{"formula": "Ta2V3W", "sg": "No. 166", "xc": "r2SCAN+SOC", "DOS within ~0.4 eV of EF [states/eV per atom]": 0.664}
{"formula": "PbZnCd2SSe3", "sg": "No. 6", "xc": "PBEsol", "volume [A^3/atom]": 27.1}
{"formula": "Zr2Al3(110)", "sg": "No. 83", "case": "14.0 Å film", "xc": "HSE06", "calculated bandgap [eV]": 0.00}
{"formula": "YbMnSb2", "sg": "No. 129", "case": "molybdenum on the manganese site (Mo_Mn), 1 in 8", "xc": "BEEF-vdW", "remark": "doubtful: it includes the strain energy of another functional's geometry", "substitutional energy [eV]": 0.10}
{"formula": "RbAgS3", "sg": "No. 15", "xc": "HSE06", "calculated direct band gap [eV]": 2.658}
{"formula": "K2AuAgO4", "sg": "Amm2", "case": "(010) surface, 8.6 Å film", "xc": "HSE06", "calculated direct band gap [eV]": 2.420}
{"formula": "ZrTiSnS6", "case": "neutral tin vacancy (V_Sn) in a sheet, 36-atom cell, from the pure elements", "xc": "PBEsol", "defect formation enthalpy ΔHf [eV]": 2.56}
{"formula": "Zr4Ta4Rh", "sg": "No. 139", "xc": "LDA", "DOS within ~0.4 eV of EF [states/eV per atom]": 1.264}